DFT results

A neutral S vacancy (site 1 of 4) in HgZn4S4Se [Cm] (30-atom cell) was studied in HSE03, where its computed largest energy gap near the Fermi level equals 1.802 eV and its computed gap between the highest occupied and lowest unoccupied levels equals 1.802 eV. A (10-10) slab of La2CrAl3 intermetallic [P6_3/mmc, no. 194] (4.9-Å-thick slab) was studied in PBEsol+SOC, where its work function Φ equals 2.8 eV. Zn substituting for Al (site 2 of 2) in D022 VAl3 [I4/mmm] (1 in 27) was studied in HSE06, where its density of states within about 0.4 eV of the Fermi energy equals 0.245 states/eV per atom. Within vdW-DF-cx, Pb3Sn3S4Se2 [P-1, no. 2] (remark: doubtful: the cell's symmetry or starting geometry may have kept it from a lower structure) is found to have a computed gap between the highest occupied and lowest unoccupied levels of 0.000 eV. Within HSE06, barium iron phosphide (BaFeP) [P4/nmm, no. 129] is found to have a density of states within about 0.2 eV of the Fermi energy of 0.540 states/eV per atom. A neutral Sb-on-Pd antisite defect in palladium tin antimonide (Pd2Sn4Sb) [R-3m, no. 166] (28-atom host supercell, chemical potentials taken from the elemental phases) was studied in LAK (remark: doubtful: it includes the strain energy of another functional's geometry), where its defect formation energy equals 2.5 eV. Within MACE-MPA-0+D3(BJ) (machine-learned potential), In4Al7GeP12 [P1, no. 1] (two widely spaced dopants) is found to have a pair interaction energy (negative = attractive) of 0.137 eV. Within r2SCAN, the neutral Si vacancy in hafnium nickel silicide (HfNi9Si2) [P4/mmm, no. 123] (48 atoms/cell) is found to have a density of states within about 0.4 eV of the Fermi energy of 0.710 states/eV per atom. The (010) surface of Cs2In2As2O [C2/m] (4.3 Å film) was studied in HSEsol, where its computed energy band gap equals 1.4 eV. FePt4Ni4 intermetallic [I4/mmm, no. 139] was studied in WC, where its density of states within about 0.2 eV of the Fermi energy equals 0.930 states/eV per atom, its near-EF spin polarization equals -35.10 % and its max. atomic spin moment ms equals 2.989 μ_B. The (11-20) surface of Ti2AgCu3 [P3m1] (8.1 Å film) was studied in HSE06 (remark: doubtful: it includes the strain energy of another functional's geometry), where its surface energy equals 1.2 J/m². A (010) slab of Ru3Pt2Ag intermetallic [Cm, no. 8] (6.8-Å-thick slab) was studied in r2SCAN, where its surface energy equals 2.3 J/m². The (110) surface of Pd2CuAl3 [P4/mmm] (8.6 Å film) was studied in r2SCAN, where its work function Φ equals 4.7 eV. A neutral Sr vacancy (site 2 of 2) in Sr3Al2MoO9 [P-3m1] (45-atom cell, from the pure elements) was studied in r2SCAN, where its defect formation energy equals 8.9 eV. LiBa2RuO6 [Fm-3m] was studied in SevenNet-0 (machine-learned potential), where its frequency of the lowest Γ-point optical mode (negative values denote imaginary frequencies) equals 107.6 cm⁻¹. The neutral S vacancy (site 3 of 4) in a sheet of Hf2ZrS4Se2 (27 atoms/cell) was studied in r2SCAN, where its work function Φ equals 4.9 eV. Within PBEsol, the (100) surface of Ni7GaP2 [I4/mmm] (5.4 Å film) is found to have a surface energy of 2.0 J/m². The (100) surface of HfMoGe [Pnma] (13.9 Å film) was studied in SevenNet-0 (machine-learned potential), where its surface energy equals 2.3 J/m². Within PBEsol, substitutional Fe on the Cu site in Hf3Cu2Zn3 intermetallic [P-62m, no. 189] (1 of 6 replaced) is found to have a density of states within about 0.4 eV of the Fermi energy of 0.726 states/eV per atom. Within SevenNet-0 (machine-learned potential), a (110) slab of TaRuCoZn intermetallic [F-43m, no. 216] (4.2-Å-thick slab) is found to have a surface energy of 1.6 J/m². Within PBEsol, a neutral Pd-on-Si antisite (next to 3 Hf and 6 Pd) in HfPdSi [P31m] (27-atom cell) (remark: doubtful: the average over energy may be far from the value at the Fermi level itself, and can even change the other way) is found to have a density of states within about 0.4 eV of the Fermi energy of 0.461 states/eV per atom. Within PBEsol, a (100) slab of zirconium nickel boride (ZrNi5B2) [Immm, no. 71] (6.7-Å-thick slab) is found to have a surface energy of 2.7 J/m². MgMnIn4Se7S [Cm, no. 8] was studied in PET-OMat-S (machine-learned potential), where its shear modulus (VRH average) equals 17.40 GPa, its Hill-averaged Young's modulus equals 46.87 GPa, its largest normal-mode wavenumber at the simulation cell's Brillouin-zone center equals 264.9 cm⁻¹, its mixing energy relative to MgMnIn4S8 and MgMnIn4Se8 in the R3m structure equals 8.217 meV atom⁻¹, its VRH Poisson's ratio equals 0.347 and its longitudinal wave speed cL in a polycrystal equals 3.815 km/s. Fe25Ir2 [I4/mmm] (middle pair) was studied in HSE06, where its density of states within about 0.4 eV of the Fermi energy equals 0.851 states/eV per atom. A (100) slab of potassium sodium niobium selenide (K2NaNbSe4) [I-42m, no. 121] (15.9-Å-thick slab) was studied in LDA (remark: doubtful: the cells may differ in a second way, such as a distortion that only some of them made, so their differences needn't come from the stated change), where its CBM depth below vacuum equals 4.3 eV. A (001) slab of cobalt nickel selenide (CoNi2Se4) [C2/m, no. 12] (10.6-Å-thick slab) was studied in BEEF-vdW, where its density of states within about 0.2 eV of the Fermi energy equals 0.863 states/eV per atom. Substitutional Sc on the Ti site in orthorhombic CaTiO3 (1 of 8 replaced) was studied in HSE06, where its computed largest energy gap near the Fermi level equals 3.771 eV, its computed gap between the highest occupied and lowest unoccupied levels equals 0.000 eV, its total magnetization of the cell equals 0.996 μ_B and its max. atomic spin moment ms equals 0.077 μ_B. In the lab, undoped CaTiO3 (Pnma) shows a band gap of 3.49 eV. CuPd7Ag10 intermetallic [P1, no. 1] (two widely spaced dopants) was studied in optB88-vdW (remark: doubtful: it includes the strain energy of another functional's geometry), where its pair interaction energy (negative = attractive) equals 0.089 eV. Substitutional Ge on the Bi site in NaMnBi intermetallic [P4/nmm, no. 129] (1 of 8 replaced) was studied in PBEsol+SOC (remark: doubtful), where its total magnetization of the cell equals 0.065 μ_B, its max. atomic spin moment ms equals 3.666 μ_B and its largest orbital moment magnitude on any atom equals 0.104 μ_B. Within HSE06, substitutional Bi on the Te site (next to 1 Cd and 3 Hg) in ordered Cd0.75Hg0.25S0.5Te0.5 [R3m, no. 160] (1 of 8 replaced) is found to have a computed gap between the highest occupied and lowest unoccupied levels of 0.000 eV. Within r2SCAN+SOC, the neutral Ca vacancy (3-fold site) in calcium iridium boride (Ca3Ir2B) [C2/c, no. 15] (24 atoms/cell) is found to have a density of states within about 0.4 eV of the Fermi energy of 0.401 states/eV per atom. Within r2SCAN, Pd6Ge2S [P-62m, no. 189] is found to have a lattice parameter along the a axis of 6.875 angstrom, a unit-cell parameter c of 3.286 angstrom, a crystallographic density Dx of 10.07 g cm⁻³, a ⟨dNN⟩ of 2.540 angstrom and a minimum atomic pair distance r_min of 2.481 angstrom.